Calculated properties

At the level of a mean-field microkinetic model on optB88-vdW//rev-vdW-DF2 (worse than guessing on published processes), thermal ALD of Cu on Cu(111) using sequential pulses of Cu(acac)2, O₃ and H₂ (doses: 10 Pa for 2 s then 100 Pa for 10 s then 100 Pa for 10 s, with 5 s purges, acac: acetylacetonate) (remark: this model missed its lab check; the precursor already loosens a ligand as it lands; the model has no sink for the precursor's carbon, so any that stays limits growth; saturation is unsure, as dense layers rebuild the surface; unlimited, CVD-like growth from an endless supply of gas, with solid C favoured) shows a net number of Cu atoms deposited per unit area per cycle at 400 °C of 100 atoms/nm².